Simulation summary

copper–hafnium neutral-atom pair in isolation, lowest state found, referenced to the free atoms
functional: scalar-relativistic ωB97M-V
remark: not checked against measurements; lacks spin-orbit coupling, which matters here
interaction energy (1 Å apart): 142.2 eV
interaction energy (1.1 Å apart): 87.08 eV
interaction energy (1.2 Å apart): 53.65 eV
interaction energy (1.3 Å apart): 33.24 eV
interaction energy (1.4 Å apart): 20.62 eV
interaction energy (1.5 Å apart): 12.78 eV

carbon–antimony neutral-atom pair in isolation, lowest state found, referenced to the free atoms
functional: scalar-relativistic ωB97M-V
remark: not checked against measurements
interaction energy (0.2 Å apart): 5875.8 eV
interaction energy (0.25 Å apart): 3663.4 eV
interaction energy (0.3 Å apart): 2405.5 eV
interaction energy (0.35 Å apart): 1662.5 eV
interaction energy (0.4 Å apart): 1199.8 eV
interaction energy (0.45 Å apart): 887.2 eV

beryllium–indium neutral-atom pair in isolation, lowest state found, referenced to the free atoms
functional: scalar-relativistic ωB97M-V
remark: not checked against measurements
interaction energy (1.5 Å apart): 6.663 eV
interaction energy (1.6 Å apart): 4.669 eV
interaction energy (1.8 Å apart): 2.181 eV
interaction energy (2 Å apart): 0.694 eV
interaction energy (2.2 Å apart): -0.014 eV
interaction energy (2.4 Å apart): -0.301 eV

rhodium–antimony neutral-atom pair in isolation, lowest state found, referenced to the free atoms
functional: scalar-relativistic ωB97M-V
remark: not checked against measurements
interaction energy (0.35 Å apart): 8785.9 eV
interaction energy (0.4 Å apart): 6055.7 eV
interaction energy (0.45 Å apart): 4371.8 eV
interaction energy (0.5 Å apart): 3254.5 eV
interaction energy (0.6 Å apart): 1857.3 eV
interaction energy (0.7 Å apart): 1065.1 eV